Simulation summary

Within PET-OMAD-S (machine-learned potential), Rb2IF (P4/mmm) (remark: doubtful: the cell and its end members may not have kept one structure) is found to have an excess enthalpy over a mechanical mixture of Fm-3m RbI and Fm-3m RbF of 239.1 meV/atom.

Rb4I3F (Pm-3m) was studied in WC (remark: doubtful: it includes the strain energy of another functional's geometry), where its excess enthalpy over a mechanical mixture of Fm-3m RbI and Fm-3m RbF equals 134.8 meV/atom.